{"compound": "conversion of singlet distorted octahedral [NbOF(OH)2(H2O)2] to singlet trigonal bipyramidal [NbOF(OH)2(H2O)] in aqueous solution", "system": "H₂O(l) used to balance the equation", "method": "PBE0-D3(BJ)/SMD//B3LYP-D4 with no outer waters", "remark": "not checked against measurements", "ΔG⦵ at 25 °C [kJ/mol]": 8.8}
{"compound": "aqueous conversion of [Sb(NH2OH)(OH)3] (seesaw, singlet, ligand bound by 1 amine N, protonated at O on N) to [Sb(NH2O)(OH)2(H2O)] (seesaw, singlet, ligand bound by 1 O on N)", "system": "balanced by liquid water; ligand, in any protonation state: hydroxylamine", "method": "LC-ωPBE-D3(BJ)/SMD//B3LYP-D4 with no outer waters", "remark": "not checked against measurements", "ΔG⦵ at 25 °C [kJ/mol]": 9.8}
{"compound": "aqueous conversion of [MoOCl2(OH)2(H2O)]⁻ (distorted octahedral, doublet) to [MoOCl2(OH)2]⁻ (trigonal bipyramidal, doublet)", "system": "H₂O(l) used to balance the equation", "method": "LC-ωPBE-D3(BJ)/SMD//B3LYP-D4 with no outer waters", "remark": "not checked against measurements", "ΔG⦵ at 25 °C [kJ/mol]": -7.7}
{"compound": "aqueous conversion of [Zn(NH2OH)(H2O)5]²⁺ (octahedral, singlet, ligand bound by 1 amine N, protonated at O on N) to [Zn(NH2OH)(H2O)4]²⁺ (trigonal bipyramidal, singlet, ligand bound by 1 amine N, protonated at O on N)", "system": "balanced by liquid water; ligand, in any protonation state: hydroxylamine", "method": "PBE0-D3(BJ)/SMD//B3LYP-D4 with no outer waters", "remark": "not checked against measurements; a structure keeps a stray imaginary mode", "ΔG⦵ at 25 °C [kJ/mol]": 4.9}